## 4H-SiC, N–H complex (N_C–H_i), 4H polytype, charge 0, Cs symmetry, local vibrational mode: the highest of 4
PBEsol at r2SCAN's lattice results
vibrational frequency in the harmonic approximation: 1676 cm⁻¹

## amorphous InGaZnO4 with a low mass density of 5.53 g cm⁻³, O atom (bonded to 2 In and 1 Ga; 2.44 Å from the defect) at interstitial H (charge -1; as H on metal; nearest metals In at 1.8 Å, In at 2.0 Å, In at 3.3 Å, Zn at 3.4 Å and Ga at 3.4 Å)
r2SCAN results
remark: such values missed their lab check; a learned potential made the glass; usually not the lowest form at this charge
¹⁷O QCC (C_Q): 5.67 MHz
EFG asymmetry parameter η: 0.56

## the reaction HCO* → CO* + H* on Rh(211)
rev-vdW-DF2 results
remark: not checked against measurements
reaction energy with each species adsorbed separately: -0.99 eV

## the gas-phase reaction CH3C(CH3)NC(CH3)O → CH3C(CH3)N + CH3CO
optB88-vdW//PBE0-D3(BJ) results
remark: not checked against measurements
reaction enthalpy at 298 K: 310.0 kJ mol⁻¹

## Pca2₁ ZrO2, single-domain (001) epitaxial film at 0% in-plane biaxial strain, 1 ∥ long axis, 3 ∥ polarization defined relative to the fluorite phase
r2SCAN results
remark: not checked against measurements
stiffness matrix element C11: 357 GPa
stiffness matrix element C22: 388 GPa
stiffness matrix element C33: 381 GPa
stiffness matrix element C23: 126 GPa
stiffness matrix element C13: 103 GPa
stiffness matrix element C12: 137 GPa

## amorphous multicomponent oxide with In, Ga and Zn cations in a mole ratio of 4:1:1, In atom (with a share of the trapped electrons; neighbours O at 2.16, 2.23, 2.37 and 2.38 Å; nearest metal In at 2.97 Å; 3.39 Å from the defect) at interstitial H (charge -1; as a hydroxyl; nearest metals In at 2.4 Å, Zn at 2.6 Å, In at 2.8 Å, In at 2.8 Å and In at 3.1 Å)
r2SCAN results
remark: not checked against measurements; a learned potential made the glass; metals trap two of the electrons, and in HSE06 such forms are almost never as stable as charge +1; includes a lasting rearrangement of the glass; without the cell's charged background, about 0.2 eV higher per unit of positive charge; with the core hole its sign may differ
In 1s binding energy shift without final-state effects, relative to the In average in the defect-free film: 0.36 eV
defect-induced initial-state shift in the In 1s binding energy of the same atom: 0.32 eV

## hexagonal WC (space group P-6m2, #187)
HSE06 results
remark: not checked against measurements
ballistic conductance per unit area across the (0001) plane: 0.179 ×10¹⁵ S/m²
ballistic conductance per unit area across the (10-10) plane: 0.180 ×10¹⁵ S/m²
ballistic conductance per unit area across the (11-20) plane: 0.181 ×10¹⁵ S/m²
ballistic conductance per unit area across the (10-11) plane: 0.191 ×10¹⁵ S/m²
ballistic conductance per area, mean over all planes: 0.186 ×10¹⁵ S/m²

## amorphous multicomponent oxide with In, Ga and Zn cations in a mole ratio of 1:1:4, O atom (bonded to 1 In, 1 Ga and 2 Zn; 2.98 Å from the defect) at an O vacancy (charge 0; the missing O was bonded to 1 In, 1 Ga and 1 Zn; nearest metals In at 1.9 Å, Zn at 2.0 Å, Ga at 2.0 Å, Zn at 3.2 Å and Zn at 3.3 Å)
r2SCAN results
remark: not checked against measurements; a learned potential made the glass; it may ionize in a larger cell; with the core hole its sign may differ
O 1s binding energy shift without final-state effects, relative to the O average in the defect-free film: -0.01 eV
defect-induced initial-state shift in the O 1s binding energy of the same atom: 0.27 eV

## amorphous Ga-Zn-O with Ga:Zn = 5:1, Ga atom (bonded to 5 O; 3.63 Å from the defect) at interstitial H (charge -1; as H on metal; nearest metals Zn at 1.7 Å, Ga at 1.7 Å, Zn at 3.1 Å, Ga at 3.2 Å and Zn at 3.2 Å)
r2SCAN results
remark: such values missed their lab check; a learned potential made the glass; usually not the lowest form at this charge; includes a lasting rearrangement of the glass
⁷¹Ga quadrupole coupling constant (C_Q): 12.7 MHz
EFG asymmetry parameter η: 0.31

## reaction Ru(acac)* + H* → Ru* + Hacac* on Ru(10-11), Hacac: acetylacetone (enol), acac: acetylacetonate
rev-vdW-DF2 results
remark: close to its periodic image, so may depend on the cell's size; the saddle is only one stage's, and another may be higher; DFT didn't follow the whole path
transition-state Ru–O bond length for the bond being broken: 2.19 angstrom
O-H bond length in the transition state (forming bond): 1.30 angstrom
abs(ν_imag) at the TS, rigid slab: 1291 cm⁻¹
transition-state net Bader charge of the adsorbate: -0.67 e
ZPE correction to the forward barrier: -0.07 eV

## otherwise H-covered GaN(0001), with one Mg atom in the nearest like top site that isn't bonded to the site, reaction NH2* + H* → NH3(g) (recombinative desorption) at two neighbouring top atoms (Ga-NH2 and Ga-H), H on three top atoms in four, 1.05 nm² cell
HSE06-D3(BJ)//r2SCAN+rVV10 results
remark: r2SCAN+rVV10 missed its lab check on barriers; the surface rearranged as it relaxed
maximum uphill energy along the full pathway through desorption, from any state to any later one: 1.48 eV

## adsorbate-free Cu (111) facet, C atom (bonded to 3 H and C) of intact adsorbed EtCOOH, coverage = 1.14/nm2
r2SCAN ΔSCF on r2SCAN+rVV10 geometries results
remark: not checked against measurements; the hole is probably overscreened in this small cell; a charge-transfer final state, so the main line may lie higher
ΔE_B(C 1s) relative to C bonded to 3 H and C in C2H5COOH(g), after adding the adsorbate-free surface's work function Φ: -0.12 eV
final-state (screening) part of the C 1s shift (relative to C bonded to 3 H and C in gaseous EtCOOH, after adding the adsorbate-free surface's work function): -1.11 eV

## amorphous In-Ga-Zn oxide (In:Ga:Zn = 3:1:2), Zn atom (bonded to 5 O; 3.87 Å from the defect) at interstitial H (charge -1; as a hydroxyl; nearest metals In at 2.6 Å, In at 2.6 Å, Ga at 2.7 Å, Zn at 2.8 Å and In at 3.1 Å)
r2SCAN results
remark: such values missed their lab check; a learned potential made the glass; it may ionize in a larger cell; metals trap two of the electrons, and in HSE06 such forms are almost never as stable as charge +1
C_Q(⁶⁷Zn): 26.8 MHz
EFG asymmetry parameter η: 0.23

## reaction Ir(C2H4)2(acac)* + O* → Ir(CH3C(O)CC(CH3)O)(C2H4)2* + OH* on Ir(111), acac: acetylacetonate
rev-vdW-DF2 results
remark: this method missed its lab check; the barrier may be too low, as DFT didn't follow the whole path
ΔE‡ from the separately adsorbed reactants: 1.45 eV

## subsurface B migration toward the (110) surface of Mo, 1.8 at./nm² of B, subsurface-to-surface migration between the most stable sites, starting depth up to 2.15 Å
RPBE + harmonic transition-state theory on rescaled rev-vdW-DF2 geometries and vibrations results
remark: not checked against measurements
log₁₀[k(200 °C)/s⁻¹]: 8.8
log₁₀[k(300 °C)/s⁻¹]: 9.6
log₁₀[k(400 °C)/s⁻¹]: 10.1

## the reaction AlH* → Al* + H* on W(110)
rev-vdW-DF2 results
remark: this method puts whole depositions too far uphill
reaction energy with each species adsorbed separately: -0.34 eV

## Ge-terminated Si(001)-(2×1), clean apart from the reaction site, with Ge as the top atomic layer, reaction PHC(CH3)3* → PC(CH3)3* + H* (decomposition of an adsorbed fragment; the group's H moves to a surface Ge atom that is three or more bonds from its site, and its P atom bonds to a surface Ge atom that is two bonds from its site) at the two atoms of one dimer (Ge-PHC(CH3)3 and Ge-H), 2.36 nm² supercell
transition-state theory on r2SCAN+rVV10 results
remark: this method missed its lab check on barriers
log10 k (k in s⁻¹) at 400 °C: 3.6
log10 k (k in s⁻¹) at 600 °C: 5.7
log10 k (k in s⁻¹) at 800 °C: 7.1
log10 k (k in s⁻¹) at 1000 °C: 8.0

## hydrolysis of the Ge-Ge bond in Ge(GeH3)F2-GeH3 (a cluster model of germanium) in aqueous solution, microsolvated by 3 additional waters, in pure water, direct adduct-free channel
PBE0-D3(BJ)/SMD//B3LYP-D4 results
remark: this method missed its lab check; in ωB97M-V/SMD it lies below a neighboring minimum, so is no barrier from that side
Gibbs free energy of the second transition state (H transfer) relative to the separated reactants at 25 °C: 123.5 kJ mol⁻¹

## a-SiO2 slab with 4.1 surface OH per nm², reaction [C5H13O2Si]* + Ru(tmm)(CO)3 → [C5H13O2Si]Ru(tmm)(CO)2* + CO (Ru(tmm)(CO)3 = tricarbonyl(trimethylenemethane)ruthenium) at a full inhibitor layer of trimethoxy(propyl)silane (bound by Si(nPr)(OMe)3 + H* → SiC5H13O2* + CH4O; 2.8 per nm²), surface cell area 1.45 nm²
HSE06-D3(BJ)//r2SCAN+rVV10 results
remark: not checked against measurements; one patch of a glass that a learned potential made; the slab has a lower form
reaction energy before product desorption, relative to the separated reactants: 1.18 eV

## nitrided SiO2/Si(110), Si dangling bond (backed by three Si, a centre of the Pb family) near the interface, at a depth of 1.0 Å in the Si from interface 2
r2SCAN results
remark: one site in one model; one charge is only metastable; the same calculation in HSE06 failed its lab check
thermodynamic transition level ε(+1/0) relative to the Si valence band maximum: -0.12 eV

## rhombohedral LiNbO3 (space group R3c, #161), Ru at the Li position
DD-RSH-CAM results
remark: this charge state isn't settled
nearest-neighbour Ru–O distance, charge state +7: 1.82 angstrom
off-centre displacement of the Ru atom at charge +7: 0.33 angstrom
nearest-neighbour Ru–O distance, charge state +6: 1.84 angstrom
off-centre displacement of the Ru atom at charge +6: 0.36 angstrom
nearest-neighbour Ru–O distance, charge state +5: 1.87 angstrom
off-centre displacement of the Ru atom at charge +5: 0.29 angstrom

## hydroxylated α-Al2O3(0001), with 15.3 bridging OH per nm², surface Al atom (bonded to 5 O; 1.4 Å below the adsorbate-free surface's top heavy atom) beside intact adsorbed TaCl5, coverage 0.73 per nm²
r2SCAN on r2SCAN+rVV10 geometries results
remark: a bond of the surface opens
Al Bader charge (ground state): 2.50 e
Bader charge of Al with the core hole (hole charge included): 2.96 e

## MoS2 monolayer with Cl on 5.7 S sites per nm², 1.40 nm² supercell
HSE06//r2SCAN+rVV10 results
remark: a rebuilt layer, which a real surface needn't reach
valence band maximum of the slab relative to vacuum: -5.55 eV
lowest unoccupied state of the slab, referenced to the vacuum level: -4.86 eV

## Ni_3 on clean GaAs(110), most stable structure found, including reactions with the surface
r2SCAN+rVV10 results
remark: an atom lies within the surface; it reacts with the surface, and a lower structure may well be missing
d_min(Ni-Ni) in the cluster: 2.40 angstrom
shortest adsorbate–As(surface) distance: 2.29 angstrom
q_B(cluster): -0.02 e
net spin magnetisation of the cluster by Hirshfeld partitioning: 1.2 μB
cluster adhesion energy referenced to the unrelaxed gas-phase cluster in its supported shape (positive means bound): 8.08 eV